Computed values

| compound | symmetry | system | theory | remark | substitution energy E_sub [eV] |
|---|---|---|---|---|---|
| lanthanum zinc germanide (La₂Zn₃Ge) | #25 | Hg incorporated on the Zn sublattice (Hg_Zn) (next to 2 Ge and 1 Zn), 1 of 12 replaced | DFT-LDA | doubtful: it includes the strain energy of another functional's geometry | -0.13 |
| Mo-Al compound MoAl | #227 | Ge incorporated on the Al sublattice (Ge_Al), 1 of 16 replaced | DFT (r2SCAN) | - | 1.23 |
| calcium iridium silicide (Ca₃Ir₂Si₄) | #12 | Na incorporated on the Ca sublattice (Na_Ca) (8-fold site), 1 of 9 replaced | DFT (PBEsol) | - | 1.41 |
| sodium silver hafnium sulfide (NaAg₃HfS₄) | #215 | Ca incorporated on the Na sublattice (Ca_Na), 1 of 4 replaced | MACE-MPA-0+D3(BJ) (machine-learned potential) | - | -1.29 |
| body-centered cubic Ta | - | Hf at a substitutional site (Hf_Ta), 1 of 32 replaced | DFT (PBEsol) | - | 0.35 |
| Mg-Ti-Cu-In compound MgTiCu₄In₂ | #123 | Hf incorporated on the Ti sublattice (Hf_Ti), 1 of 4 replaced | hybrid DFT (HSE06) | doubtful: it includes the strain energy of another functional's geometry | -0.18 |
| strontium copper nickel phosphide (SrCuNiP₂) | #119 | Ag incorporated on the Ni sublattice (Ag_Ni), 1 of 5 replaced | DFT (r2SCAN) | - | 0.96 |
| rubidium magnesium hydride (Rb₃MgH₅) | #140 | Na incorporated on the Rb sublattice (Na_Rb) (8-fold site), 1 of 12 replaced | DFT-LDA | doubtful: it includes the strain energy of another functional's geometry | 0.39 |
| SrRhAl4Si2 | P4/mmm | Ga substituting for Al, 1 in 16 | DFT (PBEsol) | - | 0.25 |
| yttrium nickel phosphide (YNiP) | #194 | Fe incorporated on the Ni sublattice (Fe_Ni), 1 of 12 replaced | MACE-MPA-0 (machine-learned potential) | - | 0.99 |
| Mg-La-Au-Ag compound Mg₄La₂AuAg | #38 | Sn incorporated on the Mg sublattice (Sn_Mg) (next to 2 Ag, 1 Au, 5 La and 4 Mg), 1 of 16 replaced | PET-MAD-S 1.6 (machine-learned potential) | - | -0.86 |
| W-Ru-Ir compound W₂Ru₃Ir₃ | #187 | Ta incorporated on the W sublattice (Ta_W) (site 1 of 2), 1 of 6 replaced | AM05 | doubtful: it includes the strain energy of another functional's geometry | -0.66 |
| Zr3S4Se2 | P-3m1 | Te substituting for Se, 1 in 14 | HSE06+D3(BJ) | doubtful: it includes the strain energy of another functional's geometry | 0.87 |
| Sc₅CSe₄ | #87 | Br incorporated on the Se sublattice (Br_Se), 1 of 12 replaced | hybrid DFT (HSE06) | - | 1.64 |
| Hf6C5 | R-3m | Nb substituting for Hf (site 2 of 3), 1 in 18 | hybrid DFT (HSE06) | doubtful: it includes the strain energy of another functional's geometry | 0.70 |
| hafnium niobium carbide (Hf₃NbC₄) | #65 | Si incorporated on the C sublattice (Si_C) (next to 4 Hf and 2 Nb), 1 of 16 replaced | hybrid DFT (HSE06) | - | 3.17 |
| Nb2AlC MAX phase | P63/mmc | Lu substituting for Nb, 1 in 16 | hybrid DFT (HSE06) | - | 0.66 |
| Sc-Pd-Ag compound ScPd₉Ag₂ | #123 | Au incorporated on the Ag sublattice (Au_Ag), 1 of 8 replaced | SG4 | doubtful: it includes the strain energy of another functional's geometry | -0.20 |
| Mo-Cu-Al compound MoCuAl₄ | #139 | Cd incorporated on the Al sublattice (Cd_Al), 1 of 16 replaced | hybrid DFT (HSE06) | - | 0.87 |
| La-Ga-Al compound La₃Ga₃Al₈ | #71 | Sn incorporated on the Ga sublattice (Sn_Ga) (10-fold site), 1 of 9 replaced | DFT-LDA | doubtful: it includes the strain energy of another functional's geometry | 0.46 |
| Rb₄AuI₂Cl | #10 | F incorporated on the Cl sublattice (F_Cl), 1 of 4 replaced | DFT (PBEsol) | - | -0.83 |
| lithium antimonide (Li₂Sb) | #190 | Ge incorporated on the Sb sublattice (Ge_Sb) (11-fold site), 1 of 12 replaced | r2SCAN-L | doubtful: it includes the strain energy of another functional's geometry | 1.35 |
| Ge₃Si₅ | #121 | Sn incorporated on the Ge sublattice (Sn_Ge) (site 1 of 2), 1 of 24 replaced | PET-MAD-S 1.6 (machine-learned potential) | - | 0.53 |
| magnesium titanium carbide (MgTi₂C) | #160 | P incorporated on the C sublattice (P_C), 1 of 7 replaced | BEEF-vdW | doubtful: it includes the strain energy of another functional's geometry | 0.43 |